According to SOGGA11-X, GeSi5 [Imm2] (-2.25% [010] uniaxial strain, lateral dimensions fixed) has a calculated smallest direct gap of 3.352 eV.